## antimony(III) telluride, primary Sb recoil, Bi2Te3-type, 6 Te nearest neighbours, 140 atoms, 0 K, lattice fixed at r2SCAN+rVV10, PKA launched about 3° off [112̄0], 43° away from a bonded neighbour, passing 0.2 Å from the Sb atom lying 4.3 Å ahead
r2SCAN molecular dynamics results
remark: not checked against measurements; from the kinematics of one head-on collision with a free atom
minimum xenon ion kinetic energy to reach the recoil threshold for any stable defect: 7.25 eV
threshold electron energy for any lasting knock-on damage: 309 keV